{"compound": "ZnH(SiH₃)⁺ → ZnH⁺ + SiH₃ (gas phase)", "method": "ωB97M-V//ωB97X-D3(BJ)", "remark": "not checked against measurements", "dissociation energy at 0 K [eV]": 1.72}
{"compound": "gas-phase dissociation TaCl3(OEt)⁺ → TaCl3 + OEt⁺ (rearranged)", "method": "ωB97M-V//ωB97X-D3(BJ)", "remark": "not checked against measurements; a ground state's spin is unsure; spin-contaminated", "dissociation energy at 0 K [eV]": 4.28}
{"compound": "Pt(CO)₃(NH₃)⁺ → Pt(CO)₃⁺ + NH₃ (gas phase)", "method": "ωB97M-V//ωB97X-D3(BJ)", "remark": "not checked against measurements", "dissociation energy at 0 K [eV]": 1.20}
{"compound": "gas-phase dissociation Ru(dmbd)(CO)3⁻ (rearranged) → Ru(CO)3⁻ + dmbd", "system": "dmbd: 2,3-dimethylbutadiene", "method": "ωB97M-V//ωB97X-D3(BJ)", "remark": "not checked against measurements", "dissociation energy at 0 K [eV]": 1.43}
{"compound": "gas-phase dissociation MoCl(PMe3)2⁻ → MoCl(PMe3)⁻ + PMe3", "method": "ωB97M-V//ωB97X-D3(BJ)", "remark": "not checked against measurements", "dissociation energy at 0 K [eV]": 0.84}
{"compound": "gas-phase dissociation SiF4(NH3)⁺ (in loosely held pieces) → SiF3(NH3)⁺ + F", "method": "ωB97M-V//ωB97X-D3(BJ)", "remark": "not checked against measurements", "dissociation energy at 0 K [eV]": 2.20}
{"compound": "the gas-phase dissociation ZrH⁺ → Zr⁺ + H", "method": "ωB97M-V//ωB97X-D3(BJ)", "remark": "not checked against measurements; an atom's spin-orbit lowering may be too small", "dissociation energy at 0 K [eV]": 2.64}
{"compound": "gas-phase dissociation Ru(allyl)Cl(CO)⁺ → Ru(allyl)(CO) + Cl⁺", "method": "ωB97M-V//ωB97X-D3(BJ)", "remark": "not checked against measurements", "dissociation energy at 0 K [eV]": 8.69}
{"compound": "gas-phase dissociation MoCp2(OMe)⁻ → MoCp2⁻ + OCH3", "method": "ωB97M-V//ωB97X-D3(BJ)", "remark": "not checked against measurements", "dissociation energy at 0 K [eV]": 2.97}
{"compound": "the gas-phase dissociation VO(OMe)2⁻ → V(OMe)2 + O⁻", "method": "ωB97M-V//ωB97X-D3(BJ)", "remark": "not checked against measurements; unsure, as CCSD(T) disagrees", "dissociation energy at 0 K [eV]": 5.54}
{"compound": "the gas-phase dissociation ZnCl2(py)⁻ → ZnCl2⁻ + pyridine", "system": "py: pyridine", "method": "ωB97M-V//ωB97X-D3(BJ)", "remark": "not checked against measurements", "dissociation energy at 0 K [eV]": 1.05}
{"compound": "gas-phase dissociation Te(iPr)F⁺ → Te(iPr) + F⁺", "method": "ωB97M-V//ωB97X-D3(BJ)", "remark": "not checked against measurements; a structure keeps a stray imaginary mode", "dissociation energy at 0 K [eV]": 12.80}
{"compound": "dissociation of gaseous ZnH(OH)⁻ into ZnH and OH⁻", "method": "ωB97M-V//ωB97X-D3(BJ)", "remark": "not checked against measurements; the ion is at best metastable", "dissociation energy at 0 K [eV]": 2.44}
{"compound": "C(OH)₂⁺ → C(OH)⁺ + OH (gas phase)", "method": "ωB97M-V//ωB97X-D3(BJ)", "remark": "not checked against measurements", "dissociation energy at 0 K [eV]": 3.57}
{"compound": "gas-phase dissociation Mo(NtBu)(NH2)⁻ → Mo(NH2) + NtBu⁻", "method": "ωB97M-V//ωB97X-D3(BJ)", "remark": "not checked against measurements; a structure keeps a stray imaginary mode", "dissociation energy at 0 K [eV]": 5.17}
{"compound": "the gas-phase dissociation Zn(CH2SiMe3)Cl⁺ → Zn(CH2SiMe3) + Cl⁺", "method": "ωB97M-V//ωB97X-D3(BJ)", "remark": "not checked against measurements", "dissociation energy at 0 K [eV]": 8.53}